crystal  system  method  remark  thermochemical threshold energy at 0 K [eV]
gas-phase dissociative electron attachment e⁻ + Ti(NCO)(OMe)3 → Ti(NCO)(OMe)2⁻ + OCH3  -  PBE0-D3(BJ)//ωB97X-D3(BJ)  not checked against measurements; a ground state's spin is unsure  3.18
gas-phase DEA channel Rh(O<sub>2</sub>CH)<sub>3</sub> + e⁻ → Rh(O<sub>2</sub>CH)<sub>2</sub> + O<sub>2</sub>CH⁻  -  r2SCAN-D4//ωB97X-D3(BJ)  not checked against measurements  -0.12
gas-phase dissociative electron attachment e⁻ + SiCpMe → SiCp⁻ (rearranged) + CH3  -  ωB97M-V//ωB97X-D3(BJ)  not checked against measurements; a ground state's spin is unsure  2.35
the gas-phase dissociative ionization e⁻ + MoCp(OH) → Mo(OH)⁺ + Cp + 2 e⁻  -  ωB97M-V//ωB97X-D3(BJ)  not checked against measurements  11.49
the gas-phase dissociative electron attachment e⁻ + RuO2Br2 → RuOBr2 + O⁻  -  B2GP-PLYP-D3(BJ)//ωB97X-D3(BJ)  not checked against measurements; a ground state's spin is unsure  2.93
electron-induced heterolytic dissociation FeH(CO)<sub>2</sub> → FeH(CO)⁻ + CO⁺ in the gas phase  -  CCSD(T)//ωB97X-D3(BJ)  not checked against measurements; a ground state's spin is unsure  13.57
gas-phase ion-pair formation e⁻ + Se(SMe)2 → Se(SMe)⁺ + SMe⁻ + e⁻  -  B2GP-PLYP-D3(BJ)//ωB97X-D3(BJ)  not checked against measurements  8.80
gas-phase dissociative ionization e⁻ + Si(OMe)2(OEt) → Si(OMe)2⁺ + OEt + 2 e⁻  -  PBE0-D3(BJ)//ωB97X-D3(BJ)  not checked against measurements; a structure keeps a stray imaginary mode  11.16
gas-phase dissociative ionization e⁻ + Te(NMe2)(OH) → Te(NMe2) + OH⁺ + 2 e⁻  -  r2SCAN-D4//ωB97X-D3(BJ)  not checked against measurements  15.58
gas-phase dissociative electron attachment e⁻ + InMe(SiH3) → In(SiH3)⁻ + CH3  -  r2SCAN-D4//ωB97X-D3(BJ)  not checked against measurements  0.35
gas-phase dissociative ionization e⁻ + RuCp(allyl) → RuCp + allyl⁺ + 2 e⁻  -  ωB97M-V//ωB97X-D3(BJ)  not checked against measurements  11.80
the gas-phase dissociative ionization e⁻ + W(CF3)Cl5 → W(CF3)Cl4 + Cl⁺ + 2 e⁻  -  PBE0-D3(BJ)//ωB97X-D3(BJ)  not checked against measurements  15.19
gas-phase ion-pair formation e⁻ + InH3(NHMe2) → InH2(NHMe2)⁺ + H⁻ + e⁻  -  CCSD(T)//ωB97X-D3(BJ)  not checked against measurements  7.92
gas-phase dissociative ionization e⁻ + EtNH2 → NH2CH2CH2⁺ (rearranged) + H + 2 e⁻  parent molecule: ethylamine  B2GP-PLYP-D3(BJ)//ωB97X-D3(BJ)  this method's mean absolute error is over its lab check's limit  9.43
gas-phase dissociative ionization e⁻ + SnH3Et → SnH3 + C2H5⁺ + 2 e⁻  -  ωB97M-V//ωB97X-D3(BJ)  not checked against measurements  10.72
gas-phase dissociative ionization e⁻ + ZrMeF3 → ZrMeF2 + F⁺ + 2 e⁻  -  PBE0-D3(BJ)//ωB97X-D3(BJ)  not checked against measurements  24.14
gas-phase dissociative electron attachment e⁻ + GeEtCl3 → GeEtCl2 + Cl⁻  -  PBE0-D3(BJ)//ωB97X-D3(BJ)  not checked against measurements  0.44
e + SiF<sub>2</sub>ClI → I + SiF<sub>2</sub>Cl+ + 2e (dissociative ionization, gas phase)  -  r2SCAN-D4//ωB97X-D3(BJ)  not checked against measurements  11.89
gas-phase dissociative electron attachment e⁻ + AgCl(PMe3) → Ag(PMe3)⁻ (as loosely held pieces) + Cl  -  r2SCAN-D4//ωB97X-D3(BJ)  not checked against measurements  3.74
the gas-phase ion-pair formation e⁻ + Zr(vinyl)Cl3 → Zr(vinyl)Cl2⁺ + Cl⁻ + e⁻  -  ωB97M-V//ωB97X-D3(BJ)  not checked against measurements  8.35
gas-phase dissociative electron attachment e⁻ + SiH3(CH2Ph) → SiH3⁻ + CH2Ph  -  CCSD(T)//ωB97X-D3(BJ)  not checked against measurements  1.84
gas-phase dissociative electron attachment e⁻ + RuCpCl(CO) → RuCl(CO) + Cp⁻  -  r2SCAN-D4//ωB97X-D3(BJ)  not checked against measurements; a ground state's spin is unsure  2.33
electron-induced heterolytic cleavage FSO<sub>3</sub>H → SO<sub>2</sub>(OH)⁺ + F⁻ in the gas phase  parent molecule: fluorosulfonic acid  B2GP-PLYP-D3(BJ)//ωB97X-D3(BJ)  not checked against measurements  10.61
electron-induced heterolytic cleavage TiCl<sub>2</sub>(NH<sub>2</sub>) → TiCl(NH<sub>2</sub>)⁺ + Cl⁻ in the gas phase  -  PBE0-D3(BJ)//ωB97X-D3(BJ)  not checked against measurements  8.43